Computed values

TiO2(001) (anatase, hydroxylated, terminal OH at 4.7 nm⁻²), surface Ti atom (bonded to 5 O, and to F of the adsorbate; 1.6 Å below the adsorbate-free surface's top heavy atom) beside intact adsorbed XeF2, adsorbed at an areal density of 0.78/nm² by r²SCAN on r²SCAN+rVV10 geometries (remark: the real surface's full reconstruction is left out; at best metastable, as a reacted form is lower) => Bader charge of Ti (ground state) 2.32 e, Bader charge of Ti (with the core hole, counting its charge) 2.12 e
tetragonal molybdenum disilicide [I4/mmm, no. 139], (001) cleavage through a layer of substitutional Ti on Mo sites, C11b structure, 2.44 Ti per nm² or 1 per 4 primitive cells of the plane, neutral cell, cut between atomic planes 1.33 Å apart, with Si outermost on both sides, with Ti in the crystal before cleaving by r²SCAN => Bader charge of Ti 1.19 e, shortest Ti-Si distance 2.615 Å, expansion normal to the sheet 0.04 Å